DFT results

Compound  Space group  System  Theory  Remark  Result
cristobalite-like GeSe₂  I4̄2d, tetragonal  tin-for-germanium substitution (Sn(Ge)), μ_i = μ_i(pure element) for every species  rev-vdW-DF2 with HSE06 band edges  not checked against measurements  formation energy with Fermi level in mid gap -0.09 eV; most stable charge with Fermi level in mid gap 0.00 e
3C-SiC  F4̄3m, cubic  tin-for-carbon substitution (Sn(C)), μ_i = μ_i(pure element) for every species  HSE06 hybrid DFT  not checked against measurements  formation energy with Fermi level in mid gap 8.15 eV; most stable charge with Fermi level in mid gap 0.00 e; formation energy with Fermi level at valence band top (charge +3) 6.57 eV; formation energy with Fermi level at valence band top (charge +2) 6.74 eV; formation energy with Fermi level at valence band top (charge +1) 7.22 eV; formation energy with Fermi level at valence band top (charge 0) 8.15 eV
polar orthorhombic ZrO₂  -  palladium-for-zirconium substitution (Pd(Zr)), μ_i = μ_i(pure element) for every species  rev-vdW-DF2 with HSE06 band edges  not checked against measurements  formation energy with Fermi level in mid gap 9.78 eV; most stable charge with Fermi level in mid gap -2 e
tetragonal PbTiO3  P4mm  In on Ti's site, with the pure elements as reservoirs  r2SCAN with HSE06 band edges  not checked against measurements  formation energy with Fermi level in mid gap 5.12 eV; most stable charge with Fermi level in mid gap -1 e
ordered In₀.₇₅Al₀.₂₅As  P4̄3m, cubic  tin-for-indium substitution (Sn(In)), ordered alloy, elemental reference states for all atomic chemical potentials  HSE06 hybrid DFT  not checked against measurements  formation energy with Fermi level in mid gap 0.36 eV; most stable charge with Fermi level in mid gap 1 e; formation energy with Fermi level at valence band top (charge +1) -0.15 eV
2H-WS2  P63/mmc  Sr on W's site, with the pure elements as reservoirs  rev-vdW-DF2 with HSE06 band edges  not converged with the cell's size; a lower state may be missing; not checked against measurements  formation energy with Fermi level in mid gap 3.35 eV; most stable charge with Fermi level in mid gap -2 e
MgAl2O4 spinel  Fd-3m  Hf on Al's site, with the pure elements as reservoirs  HSE06 hybrid DFT  a lower state may be missing; a hybrid suits this metal reservoir poorly; not checked against measurements  formation energy with Fermi level in mid gap -0.01 eV; most stable charge with Fermi level in mid gap 1 e; formation energy with Fermi level at valence band top (charge +1) -3.60 eV; formation energy with Fermi level at valence band top (charge 0) 2.69 eV; formation energy with Fermi level at valence band top (charge -1) 9.66 eV
ferroelectric orthorhombic HfO₂  -  tungsten-for-hafnium substitution (W(Hf)), μ_i = μ_i(pure element) for every species  rev-vdW-DF2 with HSE06 band edges  not checked against measurements  formation energy with Fermi level in mid gap 5.56 eV; most stable charge with Fermi level in mid gap 2 e
zinc-blende BN  -  arsenic interstitial defect (Asᵢ), μ_i = μ_i(pure element) for every species  HSE06 hybrid DFT  a lower state may be missing; not converged with the cell's size; the guest may have taken a host atom's site; not checked against measurements  formation energy with Fermi level in mid gap 17.21 eV; most stable charge with Fermi level in mid gap 0.00 e; formation energy with Fermi level at valence band top (charge +1) 14.43 eV; formation energy with Fermi level at valence band top (charge 0) 17.21 eV; formation energy with Fermi level at valence band top (charge -1) 20.31 eV
gamma-InSe  R3m  I on Se's site, on the 3a site with 3 In neighbours at a mean 2.65 Å, with the pure elements as reservoirs  r2SCAN+rVV10 with HSE06 band edges  not checked against measurements  formation energy with Fermi level in mid gap 0.90 eV; most stable charge with Fermi level in mid gap 1 e
alpha-SnO  P4/nmm, tetragonal  manganese-for-tin substitution (Mn(Sn)), μ_i = μ_i(pure element) for every species  rev-vdW-DF2 with HSE06 band edges  an unsure finite-size correction; not checked against measurements  formation energy with Fermi level in mid gap 0.43 eV; most stable charge with Fermi level in mid gap 1 e
α-BeO  -  copper-for-beryllium substitution (Cu(Be)), μ_i = μ_i(pure element) for every species  rev-vdW-DF2 with HSE06 band edges  not checked against measurements  formation energy with Fermi level in mid gap 5.73 eV; most stable charge with Fermi level in mid gap -1 e
molybdenite (MoS₂)  P6₃/mmc, hexagonal  aluminum-for-molybdenum substitution (Al(Mo)), μ_i = μ_i(pure element) for every species  HSE06 hybrid DFT  a hybrid suits this metal reservoir poorly; not checked against measurements  formation energy with Fermi level in mid gap 2.88 eV; most stable charge with Fermi level in mid gap -1 e; formation energy with Fermi level at valence band top (charge 0) 3.27 eV; formation energy with Fermi level at valence band top (charge -1) 3.61 eV
rhombohedral GeTe  -  Er on Ge's site, with the pure elements as reservoirs  r2SCAN+rVV10 with HSE06 band edges  the guest's 4f shell is frozen; not checked against measurements  formation energy with Fermi level in mid gap -2.90 eV; most stable charge with Fermi level in mid gap 1 e
anatase (TiO₂)  -  copper-for-titanium substitution (Cu(Ti)), μ_i = μ_i(pure element) for every species  rev-vdW-DF2 with HSE06 band edges  not checked against measurements  formation energy with Fermi level in mid gap 9.37 eV; most stable charge with Fermi level in mid gap -1 e
ordered Hf₀.₅Zr₀.₅O₂  P1̄, triclinic  boron-for-oxygen substitution (B(O)), ordered alloy, Wyckoff position 2i with 1 Hf, 2 Zr and 1 O neighbors at an average distance of 2.20 Å, chemical potentials of the pure elements  r2SCAN with HSE06 band edges  an unsure finite-size correction; not checked against measurements  formation energy with Fermi level in mid gap 4.70 eV; most stable charge with Fermi level in mid gap 5 e